Computed values

The point defect Zn$_{Mg}$ (next to 3 Se and 1 Te) in Mg$_2$Cd$_4$Se$_3$Te$_3$ (Cm, no. 8) (1 of 6 replaced) was studied in mBEEF (remark: doubtful: it includes the strain energy of another functional's geometry), where its substitution energy equals 1.51 eV.